## the reaction cyclo[C(CHC)CH(O)CHCHCH]* → cyclo[C(CHC)CH(O)CHCCH]* + H* on Rh(100)
rev-vdW-DF2 results
remark: not checked against measurements
reaction energy at infinite separation of the adsorbed species: 0.51 eV

## breakdown of Al(CH3)2 already adsorbed on cobalt (0001) into Al(CH3)* and CH3*
r2SCAN+rVV10//rev-vdW-DF2 results
remark: this method puts whole depositions too far uphill
reaction energy at infinite separation of the adsorbed species: -0.53 eV

## SiHCl2* dissociation to SiCl2* + H* over Si-terminated HfSi(210) (lattice constants b < c < a)
r2SCAN+rVV10//rev-vdW-DF2 results
remark: not checked against measurements
reaction energy at infinite separation of the adsorbed species: 0.26 eV

## surface reaction Ni(CH2CHCH2)* + H* → Ni* + CH3CHCH2* on the Al-terminated Ni2Al3(10-11) surface
rev-vdW-DF2 results
remark: this method puts whole depositions too far uphill
reaction energy at infinite separation of the adsorbed species: 0.15 eV

## decomposition of H2O2* into OOH* and H* over Ir(111) with MeCp preadsorbed at 1.9 × 10¹⁴ cm⁻², simulation cell of 1.61 nm² in the surface plane
optB88-vdW//rev-vdW-DF2 results
remark: not checked against measurements; an adsorbed state may be short-lived
reaction energy at infinite separation of the adsorbed species: -0.27 eV

## hydroxylated wurtzite ZnO(0001) (5.6 bridging OH nm⁻²), reaction OH* + NH3 → NH2* + H2O (surface group's replacement), 1.08 nm² slab cell
HSE06-D3(BJ)//r2SCAN+rVV10 results
remark: not checked against measurements; the polar slab has an unscreened field; the product isn't quite the equation's
reaction energy from separated reactants to separated products: 0.34 eV
E_rxn with the gaseous product still adsorbed, relative to the separated reactants: -0.78 eV
energy cost of desorbing the gaseous product from the surface: 1.12 eV

## the reaction RuCl4* + AlH2* → AlH2Cl* + RuCl3* on Al/Ru-terminated RuAl(110)
r2SCAN+rVV10//rev-vdW-DF2 results
remark: this method puts whole depositions too far uphill; the slab's lower magnetic state isn't used
reaction energy at infinite separation of the adsorbed species: -0.58 eV

## Hf(NH)F3* → HfNF3* + H* on Hf/N-terminated HfN(100)
optB88-vdW//rev-vdW-DF2 results
remark: this method puts whole depositions too far uphill
reaction energy at infinite separation of the adsorbed species: 0.09 eV

## the reaction HCOOH* → HCO* + OH* on Mo(110) precovered with 10.7 CO per nm², 1.12 nm² cell
RPBE//rev-vdW-DF2 results
remark: not checked against measurements
reaction energy at infinite separation of the adsorbed species: -0.24 eV

## Si(111), with one F on each top Si atom, etch step (*Si)2SiF2 + Cl(g) → (*Si)SiClF2 + *Si• (Cl• breaking the Si-Si back bond; once the site has reacted with 1 F2), 1.15 nm² cell
HSE06-D3(BJ)//r2SCAN+rVV10 with a CCSD(T) cluster correction results
remark: not checked against measurements; an adsorbed atom starts beneath the surface; its electronic state is in doubt; without the halogen atom's spin-orbit coupling
ΔE_rxn (separated reactants → product): -2.15 eV

## amorphous Si3N4 slab bearing 4.3 NH2 and 4.3 NH per square nanometer of surface, etch step (*N)2(*NH)Si(NH2) + HCl(g) → (*N)(*NH)SiCl(NH2) + *NH (HCl breaking the Si-N back bond (to *N)), scission of the 1.85 Å bond at the Si with starting Si-N bonds of 1.71, 1.71, 1.81 and 1.85 Å, in-plane cell area 1.16 nm²
rev-vdW-DF2//r2SCAN+rVV10 results
remark: not checked against measurements; its edge-sharing tetrahedra may be unusually reactive; one patch of a glass that a learned potential made; one site of one small amorphous model; the surface is metastable, as it has a lower form
ΔE (separated reactants → product): -1.54 eV

## the reaction CH3CH2OH* → CH2CH2OH* + H* on Ru(0001) precovered with 2.5 acac per nm², 1.59 nm² cell, acac: acetylacetonate
optB88-vdW//rev-vdW-DF2 results
remark: not checked against measurements
reaction energy at infinite separation of the adsorbed species: 0.23 eV

## elementary step HCOOH* + * → HCOO* + H* on Pt(111)
rev-vdW-DF2 results
remark: not checked against measurements
reaction energy at infinite separation of the adsorbed species: -0.11 eV

## CH2NH2* dissociation to CH2NH* and H* on NiSi(010) with mixed Ni/Si termination (indexed with b < a < c)
RPBE//rev-vdW-DF2 results
remark: not checked against measurements
reaction energy at infinite separation of the adsorbed species: -0.14 eV

## surface reaction AlH(CH3)2Cl* + NiCl* ⟶ Al(CH3)2Cl* + NiHCl* on the Al-terminated NiAl(100) slab
r2SCAN+rVV10//rev-vdW-DF2 results
remark: this method puts whole depositions too far uphill; a bond is so stretched that an adsorbate may be little more than its pieces
reaction energy at infinite separation of the adsorbed species: -0.40 eV

## the reaction CH3CH2NHCH3* → CH3CHNHCH3* + H* on Co/Si-terminated CoSi2(110)
rev-vdW-DF2 results
remark: not checked against measurements
reaction energy at infinite separation of the adsorbed species: -0.11 eV

## carbon-doped oxide (SiCOH) with one CH3 for every three Si (amorphous Si30C10O55H30 model), reaction Si-CH3 + HBr → Si-Br + CH4 of one molecule with one Si-CH3 bond, single typical site: bond length 1.83 Å, Si under attack with 3 O and 1 C neighbors, departing C with 3 H and 1 Si neighbors and angles to the bond of 110°, 111° and 111°
rev-vdW-DF2 on r2SCAN+rVV10 geometries results
remark: the same calculation in r2SCAN+rVV10 missed its lab check on reaction energies; the glass is a bond-switching model
energy change on reaction (starting from the free gas and the empty glass, by-product lost to the gas phase, negative if energetically favoured): -0.88 eV

## the reaction Zr(N(CH3)2)3* → Zr(N(CH3)2)2* + N(CH3)2* on Al-terminated D023-ZrAl3(110)
RPBE//rev-vdW-DF2 results
remark: this method puts whole depositions too far uphill
reaction energy at infinite separation of the adsorbed species: -0.57 eV

## α-quartz SiO2(10-10) surface with 7.6 vicinal Si-OH groups per nm², etch step (*O)3Si(OH) + HF(g) + NH3(g) → (*O)3SiF + H2O(g) + NH3(g) (HF replacing OH, with NH3 as the proton's relay), periodic slab with a lateral area of 1.31 nm²
HSE06-D3(BJ)//r2SCAN+rVV10 with a CCSD(T) cluster correction results
remark: not checked against measurements
reaction energy from separated reactants to separated products: 0.04 eV
energy of reaction from infinitely separated reactants to surface-bound products prior to desorption: -1.12 eV
energy to remove the two co-adsorbed product molecules to the gas phase: 1.15 eV

## reaction Si2H6* → SiH3SiH2* + H* on Si-terminated tetragonal MoSi2(112) precovered with 3.6 (Cp) per nm², simulation cell of 1.65 nm² in the surface plane
rev-vdW-DF2 results
remark: not checked against measurements; the search may have missed a lower arrangement of the layer
reaction energy at infinite separation of the adsorbed species: 0.10 eV